Computed values

| Formula | Space group | Functional | Theoretical E$_{g}$ [eV] |
|---|---|---|---|
| K$_{4}$CdCl$_{6}$ (potassium hexachlorocadmate) | R-3c | HSE | 5.5 |
| NaMgIrH$_{4}$ | P2$_{1}$/m | r²SCAN | 1.2 |